## ZrPdIn2 in Cmcm, (110) surface, 8.1 Å film
PBEsol results
calculated E_g: 0.00 eV

## Gd2Tl in P63/mmc
HISS results
calculated E_g: 0.00 eV

## ordered Hf0.5Zr1.5MoSi2 in Amm2
HISS results
calculated E_g: 0.00 eV

## Mg2La3Pt2AuIn in Amm2, (010) surface, 6.6 Å film
r2SCAN results
calculated E_g: 0.00 eV

## Cu3VSTe3 in R3m
DD-r²SCANH results
calculated E_g: 1.25 eV

## GdNiO3 (gadolinium nickelate) in Pnma, (100) face, 10.9 Å film
HSE06 results
remark: doubtful: the result may owe much to the strain of another method's geometry
calculated E_g: 0.00 eV

## rock-salt SrS in Fm-3m, (110) surface, 4.2 Å film
HISS results
calculated E_g: 3.93 eV
measured: bulk SrS (Fm-3m): band gap = 4.1 eV (298 K)

## Mn2Fe3Co2 in C2/m, (110) surface, 7.6 Å film
PBEsol+DMFT results
calculated E_g: 0.00 eV